With MACE-MPA-0 (machine-learned potential), we obtain for orthorhombic MnCo8Pt2Pd in Amm2, no. 38 a shear modulus (Hill average) of 100.8 GPa, a Young's modulus (Hill average) of 257.0 GPa, a Poisson's ratio (Hill average) of 0.275, a longitudinal speed of sound in a polycrystal of 5.350 km/s, a transverse speed of sound in a polycrystal of 2.983 km/s and an elastic Debye temperature of 426.2 K.

With PET-OMAD-S (machine-learned potential), we obtain for tetragonal Li4ZrS4 in I-42m, no. 121 a shear modulus (Hill average) of 7.85 GPa, a Young's modulus (Hill average) of 21.33 GPa, an elastic constant C11 of 59.07 GPa, an elastic constant C12 of 12.80 GPa, an elastic constant C13 of 18.87 GPa and an elastic constant C33 of 24.99 GPa.

Calculations on orthorhombic Mg4La4BiSb3O2 in Amm2, no. 38 with MACE-MPA-0 (machine-learned potential) yield a shear modulus (Hill average) of 28.71 GPa, a Young's modulus (Hill average) of 74.00 GPa, a Poisson's ratio (Hill average) of 0.289, a longitudinal speed of sound in a polycrystal of 3.952 km/s, a transverse speed of sound in a polycrystal of 2.153 km/s and an elastic Debye temperature of 247.5 K.

Calculations on Ag7Pd2 in I4/mmm with EAM (force field) yield a shear modulus (Hill average) of 34.34 GPa, a Young's modulus (Hill average) of 93.36 GPa, an elastic constant C11 of 177.6 GPa, an elastic constant C12 of 65.30 GPa, an elastic constant C13 of 95.86 GPa and an elastic constant C33 of 128.3 GPa.

With DFT (PBEsol), we obtain for rhombohedral CsBiSe2 in R3m, no. 160 a shear modulus (Hill average) of 17.72 GPa, a Young's modulus (Hill average) of 45.35 GPa, an elastic constant C11 of 54.21 GPa, an elastic constant C12 of 22.26 GPa and an elastic constant C13 of 23.05 GPa.

Calculations on Hg2SiTe4 in I-42m with DFT (PBEsol) yield a shear modulus (Hill average) of 12.65 GPa, a Young's modulus (Hill average) of 32.61 GPa, an elastic constant C11 of 40.98 GPa, an elastic constant C12 of 14.04 GPa and an elastic constant C13 of 22.10 GPa.

With MACE-MPA-0 (machine-learned potential), we obtain for orthorhombic Y2Au3Si in Pmm2, no. 25 a shear modulus (Hill average) of 30.66 GPa, a Young's modulus (Hill average) of 82.97 GPa, a Poisson's ratio (Hill average) of 0.353, a longitudinal speed of sound in a polycrystal of 3.615 km/s, a transverse speed of sound in a polycrystal of 1.722 km/s and an elastic Debye temperature of 207.9 K.

With MEAM (force field), we obtain for cubic MnCo7 in Fm-3m, no. 225 a shear modulus (Hill average) of 80.26 GPa, a Young's modulus (Hill average) of 211.5 GPa, an elastic constant C11 of 271.3 GPa, an elastic constant C12 of 153.9 GPa, an elastic constant C44 of 98.99 GPa and a Poisson's ratio (Hill average) of 0.317.

Calculations on monoclinic In4Sb3PS4 in Cm, no. 8 with PET-OMAD-S (machine-learned potential) yield a shear modulus (Hill average) of 18.18 GPa, a Young's modulus (Hill average) of 45.02 GPa, a Poisson's ratio (Hill average) of 0.238, a longitudinal speed of sound in a polycrystal of 3.123 km/s, a transverse speed of sound in a polycrystal of 1.831 km/s and an elastic Debye temperature of 206.4 K.

Calculations on MoTi4N5 in I4/mmm (on the lattice of HfTi4N5) with SevenNet-0 (machine-learned potential) yield a shear modulus (Hill average) of 95.04 GPa, a Young's modulus (Hill average) of 251.5 GPa, an elastic constant C11 of 364.2 GPa, an elastic constant C12 of 224.3 GPa, an elastic constant C13 of 117.4 GPa and an elastic constant C33 of 487.2 GPa.

Calculations on trigonal Ta2IrO6 in P-3m1, no. 164 with SevenNet-l3i5 (machine-learned potential) yield a shear modulus (Hill average) of 78.72 GPa, a Young's modulus (Hill average) of 208.1 GPa, an elastic constant C11 of 334.6 GPa, an elastic constant C12 of 144.9 GPa, an elastic constant C13 of 163.1 GPa and an elastic constant C33 of 200.4 GPa.

Calculations on Ca2LaYIn4Si4 in C2/m with MACE-MPA-0 (machine-learned potential) yield a shear modulus (Hill average) of 28.66 GPa, a Young's modulus (Hill average) of 71.92 GPa, a Poisson's ratio (Hill average) of 0.255, a longitudinal speed of sound in a polycrystal of 4.233 km/s, a transverse speed of sound in a polycrystal of 2.429 km/s and an elastic Debye temperature of 274.5 K.

Calculations on rhombohedral NaLuTe2 in R-3m, no. 166 with MACE-MPA-0 (machine-learned potential) yield a shear modulus (Hill average) of 18.85 GPa, a Young's modulus (Hill average) of 46.50 GPa, an elastic constant C11 of 62.74 GPa, an elastic constant C12 of 15.79 GPa, an elastic constant C13 of 14.81 GPa and an elastic constant C33 of 47.61 GPa.

With PET-OMat-S (machine-learned potential), we obtain for orthorhombic TaTi3C2Ge2 in Pmm2, no. 25 a shear modulus (Hill average) of 59.29 GPa, a Young's modulus (Hill average) of 156.2 GPa, a Poisson's ratio (Hill average) of 0.317, a longitudinal speed of sound in a polycrystal of 5.582 km/s, a transverse speed of sound in a polycrystal of 2.889 km/s and an elastic Debye temperature of 395.5 K.

With PET-OMat-S (machine-learned potential), we obtain for cubic TaPt3 in Pm-3m, no. 221 a shear modulus (Hill average) of 60.45 GPa, a Young's modulus (Hill average) of 169.2 GPa, an elastic constant C11 of 342.0 GPa, an elastic constant C12 of 251.4 GPa, an elastic constant C44 of 73.33 GPa and a Poisson's ratio (Hill average) of 0.400.

With SevenNet-l3i5 (machine-learned potential), we obtain for CrBiS2 in C2/m a shear modulus (Hill average) of 10.87 GPa, a Young's modulus (Hill average) of 30.99 GPa, a highest zone-centre vibration of the computed cell of 348.6 cm⁻¹ and a Poisson's ratio (Hill average) of 0.425.

Calculations on K2ZrCl4Br2 in I4/m with SevenNet-0 (machine-learned potential) yield a shear modulus (Hill average) of 3.01 GPa, a Young's modulus (Hill average) of 7.93 GPa, an elastic constant C11 of 10.67 GPa, an elastic constant C12 of 3.41 GPa, an elastic constant C13 of 6.25 GPa and an elastic constant C33 of 14.46 GPa.

Calculations on monoclinic ordered Mg0.5Cd0.25Zn0.25Te in C2, no. 5 with PET-OMat-S+D3(BJ) (machine-learned potential) yield a shear modulus (Hill average) of 13.70 GPa, a Young's modulus (Hill average) of 36.91 GPa, a highest zone-centre vibration of the computed cell of 281.6 cm⁻¹, an energy relative to the P-4m2 order of -2.933 meV/atom, a Poisson's ratio (Hill average) of 0.347 and a longitudinal speed of sound in a polycrystal of 3.508 km/s.

With PET-MAD-S 1.6 (machine-learned potential), we obtain for hexagonal lead telluride (PbTe) in P63/mmc, no. 194 a shear modulus (Hill average) of 19.93 GPa, a Young's modulus (Hill average) of 51.04 GPa, an elastic constant C11 of 53.10 GPa, an elastic constant C12 of 27.17 GPa, an elastic constant C13 of 30.67 GPa and an elastic constant C33 of 70.66 GPa. Measurements on PbTe (Fm-3m) find a shear modulus of 21.1 GPa (300 K, ultrasonic pulse-echo). Measurements on PbTe (cubic, Fm-3m) find a Young's modulus of 56 GPa (polycrystal, 293 K).

Calculations on trigonal BaPbTeO6 in P312, no. 149 with MACE-MPA-0 (machine-learned potential) yield a shear modulus (Hill average) of 30.78 GPa, a Young's modulus (Hill average) of 81.08 GPa, an elastic constant C11 of 158.6 GPa, an elastic constant C12 of 86.97 GPa, an elastic constant C13 of 32.97 GPa and an elastic constant C33 of 91.50 GPa.

With MACE-MPA-0 (machine-learned potential), we obtain for CoPtFe5 in R3m a shear modulus (Hill average) of 29.25 GPa, a Young's modulus (Hill average) of 82.56 GPa, an elastic constant C11 of 274.2 GPa, an elastic constant C12 of 129.1 GPa, an elastic constant C13 of 89.04 GPa and an elastic constant C33 of 242.0 GPa.

With PET-OMAD-S (machine-learned potential), we obtain for trigonal In2B4P3Sb3 in P3m1, no. 156 a shear modulus (Hill average) of 14.69 GPa, a Young's modulus (Hill average) of 41.29 GPa, an elastic constant C11 of 122.4 GPa, an elastic constant C12 of 42.27 GPa, an elastic constant C13 of 46.47 GPa and an elastic constant C33 of 138.5 GPa.

With PET-OMat-S (machine-learned potential), we obtain for Ti4MoSe8 in C2/m a shear modulus (Hill average) of 42.51 GPa, a Young's modulus (Hill average) of 102.9 GPa, a Poisson's ratio (Hill average) of 0.210, a longitudinal speed of sound in a polycrystal of 4.537 km/s, a transverse speed of sound in a polycrystal of 2.748 km/s and an elastic Debye temperature of 328.5 K.

With SevenNet-l3i5 (machine-learned potential), we obtain for rhombohedral YAlCO in R-3m, no. 166 a shear modulus (Hill average) of 91.55 GPa, a Young's modulus (Hill average) of 230.2 GPa, an elastic constant C11 of 280.5 GPa, an elastic constant C12 of 87.09 GPa, an elastic constant C13 of 103.7 GPa and an elastic constant C33 of 271.9 GPa.

With MACE-MPA-0 (machine-learned potential), we obtain for Sc4PAsBi2 in P2/m a shear modulus (Hill average) of 37.74 GPa, a Young's modulus (Hill average) of 97.24 GPa, a Poisson's ratio (Hill average) of 0.288, a longitudinal speed of sound in a polycrystal of 4.476 km/s, a transverse speed of sound in a polycrystal of 2.442 km/s and an elastic Debye temperature of 284.8 K.

Calculations on monoclinic ordered KIn0.5Ga0.5Te2 in C2, no. 5 with PET-MAD-S 1.6 (machine-learned potential) yield a shear modulus (Hill average) of 9.12 GPa, a Young's modulus (Hill average) of 23.40 GPa, a highest zone-centre vibration of the computed cell of 211.9 cm⁻¹, a Poisson's ratio (Hill average) of 0.283, a longitudinal speed of sound in a polycrystal of 2.686 km/s and a transverse speed of sound in a polycrystal of 1.477 km/s.

With PET-OMat-S (machine-learned potential), we obtain for RuCo2CuRh2Al6 in Pmm2 a shear modulus (Hill average) of 84.74 GPa, a Young's modulus (Hill average) of 217.9 GPa, a Poisson's ratio (Hill average) of 0.286, a longitudinal speed of sound in a polycrystal of 6.366 km/s, a transverse speed of sound in a polycrystal of 3.485 km/s and an elastic Debye temperature of 493.4 K.

With SevenNet-0 (machine-learned potential), we obtain for Rb2TeO2F4 in I4/m a shear modulus (Hill average) of 6.05 GPa, a Young's modulus (Hill average) of 15.29 GPa, an elastic constant C11 of 15.66 GPa, an elastic constant C12 of 5.90 GPa, an elastic constant C13 of 7.86 GPa and an elastic constant C33 of 26.66 GPa.

Calculations on hexagonal Nb4GaC2P in P-6m2, no. 187 with MACE-MPA-0 (machine-learned potential) yield a shear modulus (Hill average) of 102.3 GPa, a Young's modulus (Hill average) of 261.2 GPa, an elastic constant C11 of 310.2 GPa, an elastic constant C12 of 118.6 GPa, an elastic constant C13 of 150.9 GPa and an elastic constant C33 of 290.0 GPa.

With DFT-LDA, we obtain for trigonal Cs2LiMnH6 in P-3m1, no. 164 a shear modulus (Hill average) of 11.69 GPa, a Young's modulus (Hill average) of 29.62 GPa, an elastic constant C11 of 39.84 GPa, an elastic constant C12 of 17.08 GPa, an elastic constant C13 of 3.04 GPa and an elastic constant C33 of 65.87 GPa.

Calculations on cubic ZrPdPb in F-43m, no. 216 (on the lattice of TiPdPb) with MACE-MPA-0 (machine-learned potential) yield a shear modulus (Hill average) of 40.13 GPa, a Young's modulus (Hill average) of 110.6 GPa, an elastic constant C11 of 192.4 GPa, an elastic constant C12 of 131.3 GPa, an elastic constant C44 of 48.18 GPa and a Poisson's ratio (Hill average) of 0.378.

Calculations on monoclinic ordered Hf0.5Zr1.5MoSi2 in Cm, no. 8 with PET-OMat-S (machine-learned potential) yield a shear modulus (Hill average) of 108.2 GPa, a Young's modulus (Hill average) of 264.3 GPa, a highest zone-centre vibration of the computed cell of 439.8 cm⁻¹, an energy relative to the Amm2 order of 0.014 meV/atom, a Poisson's ratio (Hill average) of 0.221 and a longitudinal speed of sound in a polycrystal of 6.410 km/s.